bare W(110), reaction Hf(NMe2)4 → Hf(NMe2)3* + NMe2* (Hf(NMe2)4 = tetrakis(dimethylamido)hafnium) at a full inhibitor layer of (3-aminopropyl)triethoxysilane (bound by APTES → SiC7H18NO2* + C2H5O*; 1.3 per nm²), 1.48 nm² cell, gas at 10 Pa by transition-state theory on rev-vdW-DF2//r2SCAN+rVV10 (remark: not checked against measurements; an unconfirmed saddle; its electronic state is in doubt; the reference layer relaxed to a lower form; with estimated vibrations) -> log10 of the rate constant of the reaction from the adsorbed state in s⁻¹ (250 °C) -19.4
pristine Ru(0001), reaction Ir(acac)3 → Ir(acac)2* + acac* (Ir(acac)3 = tris(acetylacetonato)iridium), surface cell area 1.57 nm², p = 10 Pa by transition-state theory on optB88-vdW//r2SCAN+rVV10 (remark: r2SCAN+rVV10 missed its lab check on sticking probabilities; crowded by its periodic images; the adsorbed molecule has a nearly broken bond; with estimated vibrations) -> log10 of the rate constant of the reaction from the adsorbed state in s⁻¹ (250 °C) 1.5
amorphous HfO2 with 6.7×10¹⁴ OH/cm², reaction O-[C3H9Si]* + GaCl3 → O-GaCl2* + [C3H9Si]Cl at a full inhibitor layer of (dimethylamino)trimethylsilane (bound by SiMe3(NMe2) + H* → SiC3H9* + C2H7N; 2.5 per nm²), surface cell area 1.19 nm², p = 10 Pa by transition-state theory on HSE06-D3(BJ)//r2SCAN+rVV10 (remark: not checked against measurements; one patch of a glass that a learned potential made; with estimated vibrations) -> log10 of the rate constant of the reaction from the adsorbed state in s⁻¹ (250 °C) -6.9
pristine Cu(100), reaction Hf(NMe2)4 → Hf(NMe2)3* + NMe2* (Hf(NMe2)4 = tetrakis(dimethylamido)hafnium) at a full inhibitor layer of butanethiol (bound by BuSH → C4H9S* + ½ H2; 5.9 per nm²), surface cell area 1.01 nm², p = 10 Pa by transition-state theory on optB88-vdW//r2SCAN+rVV10 (remark: not checked against measurements; a surface atom is drawn up, over an unknown barrier; from a constrained structure, not a true saddle; its electronic state is in doubt; with estimated vibrations) -> log10 of the rate constant of the reaction from the adsorbed state in s⁻¹ (250 °C) -25.3
a-Si3N4 with 4.3 NH2/nm² and 4.3 NH/nm², reaction N-H* + Ru(EtCp)2 → N-Ru(EtCp)* + EtCpH (Ru(EtCp)2 = bis(ethylcyclopentadienyl)ruthenium) at a full inhibitor layer of 1,2-ethanedithiol (bound by ethanedithiol + NH2* → C2H5S2* + NH3; 3.4 per nm²), surface cell area 1.16 nm², p = 10 Pa by transition-state theory on HSE06-D3(BJ)//r2SCAN+rVV10 (remark: not checked against measurements; an unconfirmed saddle; crowded by its periodic images; its edge-sharing tetrahedra may be unusually reactive; one patch of a glass that a learned potential made; the reference layer relaxed to a lower form; the slab has a lower form; with estimated vibrations) -> log10 of the rate constant of the reaction from the adsorbed state in s⁻¹ (250 °C) -21.6
H-passivated 4H-SiC(0001) with one H atom per top-layer Si, reaction Si-H* + MoCl5 → Si-MoCl4* + HCl, surface cell area 0.98 nm², p = 10 Pa by transition-state theory on rev-vdW-DF2//r2SCAN+rVV10 (remark: this method missed its lab check on sticking probabilities; from a constrained structure, not a true saddle; on the hexagonally stacked one of this polytype's two terraces; with estimated vibrations) -> log10 of the rate constant of the reaction from the adsorbed state in s⁻¹ (250 °C) -7.6
amorphous SiO2 with 4.1×10¹⁴ OH/cm², reaction O-[C3H9Si]* + Co(iPr-amd)2 → O-Co(iPr-amd)* + [C3H9Si]iPr-amd (Co(iPr-amd)2 = bis(N,N'-diisopropylacetamidinato)cobalt) at a full inhibitor layer of (dimethylamino)trimethylsilane (bound by SiMe3(NMe2) + H* → SiC3H9* + C2H7N; 2.8 per nm²), surface cell area 1.45 nm², p = 10 Pa by transition-state theory on optB88-vdW//r2SCAN+rVV10 (remark: not checked against measurements; a higher saddle may lie on the way; from a constrained structure, not a true saddle; one patch of a glass that a learned potential made; the slab has a lower form; with estimated vibrations) -> log10 of the rate constant of the reaction from the adsorbed state in s⁻¹ (250 °C) -20.5
hydroxylated monoclinic ZrO2(-111), with 4.5 bridging OH per nm², reaction Zr(NMe2)4 → Zr(NMe2)4* (between the inhibitors; Zr(NMe2)4 = tetrakis(dimethylamido)zirconium) at a full inhibitor layer of butanethiol (bound by BuSH + OH* → C4H9S* + H2O; 3.0 per nm²), less one molecule per cell,, 1.33 nm² cell, gas at 10 Pa by transition-state theory on optB88-vdW//r2SCAN+rVV10 (remark: not checked against measurements; a lower path may exist; from a constrained structure, not a true saddle; the top may be a constrained point on the way into the layer; with estimated vibrations) -> log10 of the rate constant of the reaction from the adsorbed state in s⁻¹ (250 °C) 7.0
native cobalt oxide, modelled as wurtzite CoO(0001) with 5.7 bridging OH/nm², reaction O-[C3H9Si]* + Hf(NMe2)4 → O-Hf(NMe2)3* + [C3H9Si]NMe2 (Hf(NMe2)4 = tetrakis(dimethylamido)hafnium) at a full inhibitor layer of (dimethylamino)trimethylsilane (bound by SiMe3(NMe2) + H* → SiC3H9* + C2H7N; 2.8 per nm²), less one molecule per cell,, surface cell area 1.40 nm², p = 10 Pa by transition-state theory on rev-vdW-DF2//r2SCAN+rVV10 (remark: not checked against measurements; this method nearly closes the oxide's gap; with estimated vibrations) -> log10 of the rate constant of the reaction from the adsorbed state in s⁻¹ (250 °C) 6.0
pristine Mo(110), reaction [C4H9S]* + MoO2(acac)2 → acac* + [C4H9S]MoO2(acac) (MoO2(acac)2 = bis(acetylacetonato)dioxomolybdenum) at a full inhibitor layer of butanethiol (bound by BuSH → C4H9S* + ½ H2; 5.9 per nm²), less one molecule per cell,, surface cell area 1.54 nm², p = 10 Pa by transition-state theory on rev-vdW-DF2//r2SCAN+rVV10 (remark: not checked against measurements; from a constrained structure, not a true saddle; the top may be a constrained point on the way into the layer; with estimated vibrations) -> log10 of the rate constant of the reaction from the adsorbed state in s⁻¹ (250 °C) -20.0
Si(110), with one H on each top Si atom, reaction Si-H* + MoO2Cl2 → Si-MoO2Cl* + HCl, 1.25 nm² cell, gas at 10 Pa by transition-state theory on HSE06-D3(BJ)//r2SCAN+rVV10 (remark: r2SCAN+rVV10 missed its lab check on sticking probabilities; a higher saddle may lie on the way; a spin crossing wasn't calculated; an unconfirmed saddle; from a constrained structure, not a true saddle) -> log10 of the rate constant of the reaction from the adsorbed state in s⁻¹ (250 °C) -2.6
hydroxylated w-ZnO(0001) with 5.6 bridging OH nm⁻², reaction [C6H6N]* + HfCl4 → Cl* + [C6H6N]HfCl3 at a full inhibitor layer of aniline (bound by aniline + OH* → C6H6N* + H2O; 4.9 per nm²), less one molecule per cell,, surface cell area 1.44 nm², p = 10 Pa by transition-state theory on rev-vdW-DF2//r2SCAN+rVV10 (remark: not checked against measurements; from a constrained structure, not a true saddle; the constraint may raise the top; the polar slab has an unscreened field; with estimated vibrations) -> log10 of the rate constant of the reaction from the adsorbed state in s⁻¹ (250 °C) -1.0